DFT (PBEsol) gives the NiCu(100) surface (Pnma) (3.5 Å thick film) a near-Fermi-level density of states (DOS, window half-width ≈ 0.2 eV) of 1.216 states/eV per atom, a spin polarisation in the vicinity of the Fermi level of -62.47 % and a largest single-site spin moment (m_max) of 0.645 Bohr magnetons.